The band of the Si-O stretch of O bonded to Mo and Si (mixed with the Mo-O stretch of O bonded to Mo and Si; one mode per cell) at the reacting site after the step MoO2Cl2 → MoO2Cl* + Cl* on Si(100)-p(2×2) (clean, buckled dimers) (simulation cell of 1.2 nm²) was studied in GGA-PBEsol (remark: the product may have lower forms), where its harmonic wavenumber equals 748 cm-1.
A lattice N atom given an initial recoil energy in hexagonal AlN (P63mc, hexagonal) (wurtzite-type, 192-atom supercell at 0 K, recoil atom 4-fold coordinated by Al, launched along [0.11 0.08 -0.19 -1], 10° from head-on with a bonding partner, Al atom 1.9 Å along the launch line and 0.3 Å off it) was studied in r2SCAN molecular dynamics, where its greatest kinetic energy of any other atom (after a recoil of 11.9 eV) equals 6.0 eV, its greatest kinetic energy of any other atom (after a recoil of 14.3 eV) equals 7.4 eV, its greatest kinetic energy of any other atom (after a recoil of 17.2 eV) equals 9.3 eV, its greatest kinetic energy of any other atom (after a recoil of 20.6 eV) equals 11.4 eV, its greatest kinetic energy of any other atom (after a recoil of 24.8 eV) equals 14.2 eV and its greatest kinetic energy of any other atom (after a recoil of 29.7 eV) equals 17.3 eV.